DFT results

formula  case  functional  remark  shift in P 2p3/2 core ionisation energy (binding energy plus adsorbate-free surface work function) relative to phosphorus attached to 3 Cl in PCl3 gas [eV]  P 2p3/2 binding-energy shift excluding final-state relaxation, with the pre-adsorption surface work function added (reference: P bonded to 3 Cl in gas-phase PCl3) [eV]  final-state (FS) term of the P 2p3/2 CLS (ref. P bound to 3 Cl in PCl3 gas, adsorbate-free surface WF added) [eV]
Ru(0001), with a quarter layer of O in hcp hollows (2×2)  P atom (bonded to 3 Cl, and to Ru of the surface) of intact adsorbed PCl3, coverage 0.99 per nm²  r²SCAN ΔSCF on r²SCAN+rVV10 geometries  not checked against measurements; at best metastable, as a reacted form is lower  -2.52  0.70  -3.22